DFT results

1. a-SiO2 with 4.1 OH/nm², reaction O-H* + O-GeCl3* → (O)2GeCl2* + HCl (later ligand exchange; following O-H* + GeCl4 → O-GeCl3* + HCl; the grafted Ge is bonded to one O of the surface), lateral cell area of 1.45 nm²: r2SCAN+rVV10 (remark: one patch of a glass that a learned potential made) QTAIM (Bader) charge of the reacting H atom at the transition state 0.56 e, QTAIM (Bader) charge of the reacting O atom at the transition state -1.41 e, QTAIM (Bader) charge of the reacting Ge atom at the transition state 2.23 e, QTAIM (Bader) charge of the reacting Cl atom at the transition state -0.58 e
2. InN(0001) with co-adsorbed H on surrounding sites, reaction OH* + H* → H2O(g) (recombinative desorption) at two neighbouring top atoms (In-OH and In-H), three out of four top-layer atoms carry H, 1.30 nm² simulation cell: r2SCAN+rVV10 (remark: the surface rearranged as it relaxed) QTAIM (Bader) charge of the reacting H atom at the transition state 0.06 e, QTAIM (Bader) charge of the reacting O atom at the transition state -1.16 e